DFT (r2SCAN) predicts that Y4ThN5 in #87 has a shear modulus of 114 GPa and a Young's modulus of elasticity of 280 GPa.

DFT (r2SCAN) gives Hf3InPbB2N in #160 a theoretical band gap of 0.0 eV.

r2SCAN+rVV10 predicts that CaSc2Se4 in #166 has a ρ of 4.30 g/cm^3, an energy above the convex hull of competing phases of 64 meV/atom and a cohesive energy (E_coh) of 5.08 eV per atom.

DFT (r2SCAN) gives Y3Pa3Ge2Si9 in Pmma a ρ of 6.78 g/cm^3, an energy above the convex hull of competing phases of 21 meV/atom, a cohesive energy (E_coh) of 5.39 eV per atom and an electronic density of states at the Fermi level N(EF) of 0.69 per eV per atom.

hybrid DFT (HSE06) gives SrCdHf2O6 in #148 a theoretical band gap of 5.1 eV.

DFT (r2SCAN) gives benitoite-type BaSi4O9 a formation energy per atom of -3.1 eV per atom.

DFT (r2SCAN) predicts that OsBeSi in #151 has a theoretical band gap of 0.6 eV.

hybrid DFT (HSE06) predicts that Ti2TaO2N3 in Cmcm has a theoretical band gap of 2.2 eV.

Experimentally, YSi2 (P6/mmm) has a density of 4.265 g/cm³ (hexagonal, X-ray). DFT (LDA) predicts that YSi2 in P6/mmm has a ρ of 4.43 g/cm^3, an energy above the convex hull of competing phases of 82 meV/atom and an electronic density of states at the Fermi level N(EF) of 0.66 per eV per atom.

r2SCAN+rVV10 predicts that Ba4Sr3LaO8 in #139 has a net spin moment of 0.0 μB per atom.

r2SCAN+rVV10 predicts that V7S13 in #2 has a bulk modulus B of 55 GPa.

hybrid DFT (HSE06) gives CaFe3Ti4O12 in #204 a theoretical band gap of 2.2 eV.

hybrid DFT (HSE06) predicts that Ba2SrTeO6 in #148 has a theoretical band gap of 5.4 eV.

r2SCAN+rVV10 gives K2PtAg3 in #194 a formation energy per atom of 0.0 eV per atom.

As measured, VB2 (P6/mmm) has a Young's modulus of 510 GPa. DFT (r2SCAN) predicts that hexagonal vanadium diboride has a shear modulus of 257 GPa and a Young's modulus of elasticity of 597 GPa.

DFT (r2SCAN) gives a (01-12) slab of Pt2Ga3 in #164 a surface energy per unit area of 0.8 J/m².

DFT (r2SCAN) predicts that Ba4AgTa3O12 in Im-3m has a bulk modulus B of 144 GPa.

DFT (r2SCAN) predicts that YCuSb in #194 (elements: metals) (remark: another defect is cheaper) has a formation energy E_f of the most favorable swap defect between two different elements of 3.24 eV.

DD-r2SCANH with spin-orbit coupling predicts that Sr3PbSe4 in #139 has a theoretical band gap of 1.7 eV.

r2SCAN+rVV10 gives Ba2TaAs3 in Pnma a V/N of 31 A^3/atom.

r2SCAN+U predicts that Ni6WO9 in #148 has a theoretical band gap of 3.0 eV.

DFT (r2SCAN) predicts that FeGeSi30 in #1 has a V/N of 20 A^3/atom.

r2SCAN+rVV10 gives Na2BaHgTe2 in #164 a shear modulus of 16 GPa and a Young's modulus of elasticity of 40 GPa.

DFT (r2SCAN) gives Au5Al6O12 in #10 a theoretical band gap of 0.0 eV.